DFT results

At the DD-RSH-CAM level, an interstitial nitrogen atom in cubic Y2O3 (remark: a lower state may be missing; a charge may not be stable; this method missed its lab check on levels) shows an emission FWHM at 300 K for electron capture in charge state +1 of 0.96 eV.